Computed values

r²SCAN run on a-InGaZnO (In:Ga:Zn = 2:1:1), O atom (bonded to 2 In and 1 Ga; 2.68 Å from the defect) at an O vacancy holding two H (charge 0; as two H on metals; the missing O was bonded to 2 Ga and 1 Zn; nearest metals Ga at 1.9 Å, Zn at 1.9 Å, Ga at 2.2 Å, Ga at 2.8 Å and In at 3.6 Å) (remark: such values missed their lab check; a learned potential made the glass; includes a lasting rearrangement of the glass) finished: ¹⁷O quadrupole coupling C_Q (eQV_zz/h) = 5.67 MHz, electric field gradient asymmetry parameter = 0.36
rev-vdW-DF2//r2SCAN+rVV10 run on a-SiO2 (4.1 OH/nm²), reaction O-H* + AlMe2(OiPr) → O-AlMe2* + iPrOH (AlMe2(OiPr) = isopropoxodimethylaluminium) at a full inhibitor layer of bis(dimethylamino)dimethylsilane (bound by SiMe2(NMe2)2 + H* → SiC4H12N* + C2H7N; 2.1 per nm²), less one molecule per cell,, 1.45 nm² supercell (remark: not checked against measurements; one patch of a glass that a learned potential made; the reference layer relaxed to a lower form; the slab has a lower form) finished: transition-state energy relative to the separated reactants = -0.68 eV, ΔE‡ (from the adsorbed state) = 0.73 eV, ΔE, separated reactants → adsorbed products = -1.50 eV, reaction energy between isolated reactants and isolated products = -0.20 eV
LAK on r2SCAN geometries run on amorphous InGaZnO4, O atom (bonded to 2 In and 2 Ga; to 3 In and 2 Ga without the defect; 3.65 Å from the defect) at interstitial H (charge -1; as a hydroxyl; nearest metals Ga at 2.3 Å, In at 2.4 Å, Ga at 2.4 Å, Ga at 2.6 Å and In at 3.0 Å) (remark: such values missed their lab check; a learned potential made the glass; metals trap two of the electrons, and in HSE06 such forms are almost never as stable as charge +1; includes a lasting rearrangement of the glass) finished: ¹⁷O quadrupole coupling C_Q (eQV_zz/h) = 4.71 MHz
ωB97M-V/SMD//B3LYP-D4 with no outer waters run on [Ti(C6H4O2)(OH)2(H2O)2] species in an aqueous medium, distorted octahedral, singlet, ligand bound by 2 phenolic O; ligand, in any protonation state: catecholate finished: lowest Wiberg bond order from Ti to the ligand's phenolic O = 0.62, highest Wiberg bond order from Ti to the ligand's phenolic O = 0.75, WBI of the Ti–O(hydroxide) bond = 0.96, Ti–Ow Wiberg bond index (min) = 0.25, maximum Ti–OH₂ Wiberg bond index = 0.30
HISS run on beta-silicon nitride, Ti(i), total magnetic moment 2 μB for q = 0 and 1 μB for q = -1, metastable configuration at q = -1 (remark: one charge is never the lowest (negative U); this method missed its lab check) finished: (0/-1) charge transition level above the VBM = 6.39 eV, (0/-1) charge transition level below the CBM = 0.23 eV
r²SCAN run on a-InGaZnO (In:Ga:Zn = 5:1:3), In atom (bonded to 6 O; 2.61 Å from the defect) at interstitial H (charge +1; as a hydroxyl; nearest metals In at 2.6 Å, Zn at 2.6 Å, In at 2.6 Å, In at 2.6 Å and In at 2.7 Å) (remark: not checked against measurements; a learned potential made the glass; without the cell's charged background, about 0.2 eV higher per unit of positive charge; with the core hole its sign may differ) finished: In 1s binding energy shift without final-state effects, relative to the In average in the defect-free film = -0.29 eV, initial-state contribution to the In 1s binding energy shift, referenced to the same atom with no defect present = 0.26 eV
r2SCAN on r2SCAN+rVV10 geometries run on (2×1)-reconstructed Si(100) surface with one Si–OH and one Si–H per dimer, all Si–OH on the same side of the row, C atom (in C3H9Si; bonded to 3 H and Si; one of 3 alike) of the adsorbed product of the step O-H* + SiMe3(NMe2) → O-SiMe3* + HNMe2, at a coverage of 0.85/nm² (remark: the product may have lower forms) finished: Bader charge on C in the ground state = -0.75 e, Bader charge on C in the core-hole state, including the charge of the hole = -1.39 e, adsorbate's uptake of Bader electrons in response to core ionisation (overstates the charge transfer) = 0.08, full span of initial-state C 1s XPS shifts within the set of like atoms (highest − lowest) = 0.29 eV
LDA run on polar orthorhombic ZrO2 (space group 29) with cation-site Sr at 3.12% and compensating O vacancies on 1.56% of the O sublattice, (111)-oriented film at 0% biaxial strain, single Zr31SrO63 special quasirandom structure (remark: not checked against measurements) finished: mean strain-clamped static permittivity, electronic plus ionic = 24.8, film k value (static, out-of-plane, fixed strain) = 25.2, mean electronic dielectric constant = 5.43, static dielectric tensor component ε11 at fixed strain, with 1 along the long axis a = 21.4, εb at fixed strain (static) = 26.2, static dielectric constant along the polar c axis at fixed strain = 26.8
r²SCAN run on a-InGaZnO (In:Ga:Zn = 4:1:1), Zn atom (bonded to 5 O; to 4 O without the defect; 2.72 Å from the defect) at interstitial H (charge +1; as a hydroxyl; nearest metals Ga at 2.5 Å, In at 2.5 Å, In at 2.5 Å, Zn at 2.7 Å and In at 3.3 Å) (remark: such values missed their lab check; a learned potential made the glass; the sign means little, as η is near 1) finished: ⁶⁷Zn C_Q = 25.0 MHz, electric field gradient asymmetry parameter = 0.94
DD-PBE0 on HSE06 geometries run on aluminum nitride, Ge(N), charge +2, spin 3/2, about C3v symmetry, nucleus: Al with 4 N at 1.85 to 1.94 Å and 1 Al at 2.61 Å, 4.63 Å from the atom with the most spin, mean of 3 alike (remark: the isotropic part lacks core polarization) finished: ²⁷Al isotropic hyperfine coupling constant = 3.85 MHz, ²⁷Al anisotropic hyperfine constant b (A∥ = a + 2b) = 0.77 MHz
DD-RSH-CAM run on cubic STO [Pm-3m], Mg(i) finished: shortest Mg–O separation, defect charge +2 = 1.90 Å, shortest Mg–O separation, defect charge +1 = 1.90 Å
transition-state theory on ωB97M(2)//PBE0-D3(BJ) run on gas-phase reaction SiH3(iPr) → SiH2 + C3H8 (remark: not checked against measurements) finished: lg(k∞/s⁻¹) at T = 200 °C = -18.5, lg(k∞/s⁻¹) at T = 300 °C = -12.9, lg(k∞/s⁻¹) at T = 400 °C = -9.0
r2SCAN+rVV10 run on unsupported 8-cation-layer Hf0.5Zr0.5O2 (112) slab cleaved from the tetragonal P42/nmc phase, indexed using lattice parameters 3.6, 3.6 and 5.2 Å, alternating planes of hafnium and zirconium, uptake of 2 H2O per 37 Å² cell on each face (remark: this method missed its lab check; it may have no barrier to the lower form; only metastable) finished: surface energy per unit area (mean of both faces, relative to the crystal and free H2O at 0 K) = 0.34 J/m2
PW6B95-D3(BJ)//ωB97X-D3(BJ) run on reactant complex of the gas-phase ligand exchange WOCl4 + SiH3N(CH3)2 → WO(N(CH3)2)Cl3 + SiH3Cl, multiplicity = 1 (remark: not checked against measurements) finished: relative enthalpy at 298 K (vs. separated reactants) = -61.8 kJ mol⁻¹
r2SCAN on r2SCAN+rVV10 geometries run on Ru(0001)-(2×2) with 0.25 ML of O in hcp sites, Cl atom (bonded to 3 Ru of the surface) of reacted SiMe3Cl (split into C3H9Si (on O) and Cl (on Ru)), at a coverage of 0.99/nm² (remark: other products may be lower) finished: Bader charge on Cl in the ground state = -0.48 e, Bader charge on Cl in the core-hole state, including the charge of the hole = -0.03 e, adsorbate's uptake of Bader electrons in response to core ionisation (overstates the charge transfer) = 0.56
r2SCAN+rVV10 run on polar orthorhombic HfO2 (space group 29) with cation-site Pb at 6.25% and compensating O vacancies on 3.12% of the O sublattice, fully relaxed (zero stress), one Hf30Pb2O62 SQS realization, single ferroelectric domain, Voigt axes 1 ∥ long lattice vector and 3 ∥ P counted from fluorite (remark: not checked against measurements) finished: stress-form piezoelectric constant (e33) = -1.29 C m⁻², stress-form piezoelectric constant (e31) = -1.64 C m⁻², stress-form piezoelectric constant (e32) = -1.64 C m⁻², stress-form piezoelectric constant (e15) = -0.24 C m⁻², stress-form piezoelectric constant (e24) = 0.54 C m⁻²
B2GP-PLYP-D3(BJ)//ωB97X-D3(BJ) run on gas-phase ion-pair formation e⁻ + SnMe3(NCO) → SnMe3⁺ + NCO⁻ + e⁻ (remark: not checked against measurements) finished: thermochemical reaction threshold ΔE(0 K) = 7.02 eV
rev-vdW-DF2 run on CH3CHO adsorbed on CsCl-type RuSi(110) with Ru/Si termination (remark: this method missed its lab check) finished: surface binding energy of the adsorbate, Eb (negative if bound) = -0.74 eV, reaction energy to form it from the gases CH4, H2O and H2 = 1.80 eV
r2SCAN+rVV10 run on bare TiN(100), bis(tert-butylimido)bis(dimethylamido)molybdenum adsorbed on a full inhibitor layer of acetic acid (bound by AcOH → C2H3O2* + ½ H2; 5.6 per nm²), less one molecule per cell,, 1.78 nm² cell finished: shortest distance from the molecule's H to the surface's Ti = 2.49 Å, elevation of the precursor's Mo above the highest non-hydrogen atom of the undisturbed layer = 1.9 Å, net charge of the adsorbed molecule by Bader charge analysis = 0.02 e
r²SCAN run on Au-doped Σ9 (114)[1-10] symmetric tilt grain boundary in bcc Mo, areal solute density 1/0.84 nm⁻² (remark: only its sign was checked against measurements) finished: Rice-Wang embrittlement energy per solute atom, signed negative for embrittlers and positive for cohesion enhancers, solute not redistributed after cleavage = -0.92 eV, work of separation with solute minus that without, per area (solute not moved to another surface site after cleavage) = -0.17 J/m2
GGA-PBEsol run on tetragonal (P42/nmc) ZrO2:Al with Al at a cation-site fraction of 6.25% and compensating V_O at an O-site fraction of 1.56%, εxx = εyy = 0% referred to the polar phase's (111) plane, this phase's own lowest-energy orientation, one SQS realization, Zr30Al2O63 (remark: not checked against measurements) finished: pseudocubic short-axis length = 5.057 Å, bpc (apc ≤ bpc ≤ cpc) = 5.064 Å, max(apc, bpc, cpc) = 5.196 Å
B3LYP-D4/C-PCM with no outer waters run on [Ta(C2H3O2)2(OH)3] species in an aqueous medium, distorted pentagonal bipyramidal, singlet, ligand bound by 4 carboxyl O; ligand, in any protonation state: acetate finished: r(O–H) for the most positive H = 0.968 Å, zero-point energy correction = 369.9 kJ mol⁻¹, coordination number of the Ta center = 7
PBE0-D3(BJ)//ωB97X-D3(BJ) run on reactant complex of the gas-phase protolysis Ir(EtCp)(chd) + HCl → Ir(chd)Cl + EtCpH, singlet; EtCpH: 1-ethylcyclopentadiene, chd: 1,3-cyclohexadiene (remark: not checked against measurements) finished: relative enthalpy at 298 K (vs. separated reactants) = -28.5 kJ mol⁻¹
RPBE//r2SCAN+rVV10 run on originally bare a-HfO2 slab with 0.8 S atoms/nm² substituted on O sites, 1.20 nm² surface cell (remark: one patch of a glass that a learned potential made) finished: surface-modification-induced change in vacuum level relative to the electrostatic potential at the slab center = 0.07 eV
r2SCAN+rVV10 with HSE06 band edges run on 3R-MoS2 [R3m], Si on S's site, on the 3a site with 3 Mo neighbours at a mean 2.40 Å, with the pure elements as reservoirs (remark: a lower state may be missing; not checked against measurements) finished: midgap formation energy = 3.09 eV, favoured charge state with the Fermi energy at the middle of the band gap = -1 e
r2SCAN-D4//ωB97X-D3(BJ) run on dissociative electron ionisation of an isolated C6F6 molecule into C6F5⁺, atomic fluorine and 2 outgoing electrons, parent molecule: hexafluorobenzene (remark: a ground state's spin is unsure) finished: thermochemical reaction threshold ΔE(0 K) = 14.46 eV
r2SCAN+rVV10//rev-vdW-DF2 run on solid Zr(C13H15)(C7H7) (C13H15 has SMILES CC(C)(C)[c-]1ccc2ccccc21, C7H7 has SMILES C1=CC=C[CH-]C=C1), molecular crystal, space group P21/c, Z = 4 in the primitive cell (remark: the same calculation in rev-vdW-DF2 missed its lab check on differences between like compounds) finished: magnitude of the static lattice energy (vibrations neglected) = 137.9 kJ mol⁻¹, enthalpy of sublimation at 298 K, estimated as the static sublimation energy minus 2RT = 133.0 kJ mol⁻¹
ωB97M-V/SMD//B3LYP-D4 run on the aqueous cleavage of the Si-N bond of Si(OH)-NH at a corner of the cage Si4(NH)6, whose other corners bear H (a cluster model of silicon nitride) by H3PO4, 3 further explicit waters, etchant at 1 mol/L, an alternative to the lowest path found, direct path with no adduct (remark: this method missed its lab check; ωB97M-V's Si-N barriers are far below those from measured etch rates) finished: Δ‡G at 25 °C (greatest increase from the reactants or any preceding local minimum) = 20.9 kJ mol⁻¹
r2SCAN+rVV10 run on bare Cu(111), reaction Si(nPr)(OMe)3 → Si(nPr)(OMe)2* + OMe* (Si(nPr)(OMe)3 = trimethoxy(propyl)silane), 1.48 nm² cell (remark: this method missed its lab check on barriers) finished: ΔE‡ (from the adsorbed state) = 1.16 eV, transition-state energy relative to the separated reactants = -0.12 eV
rev-vdW-DF2 run on CH2CN dissociation into CH2 and CN on the Ni-terminated (100) surface of δ-Ni2Si (lattice axes b < a < c) (remark: this method missed its lab check) finished: forward activation barrier from the adsorbed reactant = 1.04 eV
ωB97M-V/SMD//B3LYP-D4 run on fourth transition state in the aqueous cleavage of the Si-O bond of SiF3-OSi(OH)3 (a cluster model of SiO2) by F⁻ with NH4⁺, 3 further explicit waters, etchant at 1 mol/L, its parts already together, associative path; at this point: H transfer finished: Wiberg bond index (WBI) for the Si-O bond to the departing group = 0.41, IAO atomic charge at the Si centre = 1.96 e, net atomic charge of the leaving O from IAO population analysis = -0.92 e
DD-r2SCAN run on gallium nitride, N(Ga), spin state with total moment 1 μB for defect charge +3 and 0 μB for defect charge +2 finished: (+3/+2) charge transition level above the VBM = 0.60 eV, (+3/+2) charge transition level below the CBM = 3.09 eV